HISS predicts that a N-on-O substitution (N_O) (site 2 of 4) in RbEuS2O8 in C2/c, monoclinic (1 of 32 replaced) (remark: doubtful) has a calculated widest gap in the density of states around EF of 2.330 eV. GGA-PBEsol predicts that an As-on-Si substitution (As_Si) in GdIr2Si2 in I4/mmm, tetragonal (1 of 10 replaced) (remark: not the ground state) has an energy of substitution of 1.05 eV. r²SCAN gives the (100) IrCu surface in P4/nmm, tetragonal (10.8 Å thick layer) a DOS within ~0.2 eV of EF of 0.815 states/eV per atom. DFT-LDA predicts that a 2D slab of WV3Se8 in Cm, monoclinic (2 layers thick) has a total magnetic moment per atom of 0.09 Bohr magnetons per atom. r²SCAN gives Pt3Ag2Cu2 in C2/m, monoclinic a DOS within ~0.4 eV of EF of 0.519 states/eV per atom. MVS predicts that a Ga-on-Cu substitution (Ga_Cu) in Pt2CuAl in P4/mmm, tetragonal (1 of 8 replaced) has a DOS within ~0.4 eV of EF of 0.213 states/eV per atom. PET-MAD-S 1.6+D3(BJ) (machine-learned potential) predicts that GaSe2 in P-1, triclinic has a mean atomic volume of 25.8 Å3/atom. r²SCAN predicts that the (11-20) PtPd2Ge4 surface in R-3m, rhombohedral (5.9 Å thick layer) has a specific surface energy of 0.97 J/m2. r²SCAN gives a Cd-on-Au substitution (Cd_Au) in Au2Cu13 in P-1, triclinic (1 of 4 replaced) a lattice parameter a of 5.768 angstrom, a lattice constant b of 5.838 angstrom, a unit cell dimension c of 6.376 angstrom, a mean distance between the dopant and its 12 nearest neighbours of 2.659 angstrom and a volume change per atom of 0.412 %. DFT-LDA predicts that a neutral vacant In site (Vac_In) (site 3 of 3) in Ca2RhIn8 in P4/mmm, tetragonal (33-site supercell) has a DOS within ~0.4 eV of EF of 0.444 states/eV per atom. HSEsol predicts that Mn8Os2SiGe in C2/m has a calculated band gap of 0.00 eV. GGA-PBEsol gives a (001) thin film of AuAg4 (approximately 10 Å thick, {100} in cubic notation) a DOS within ~0.2 eV of EF of 0.253 states/eV per atom.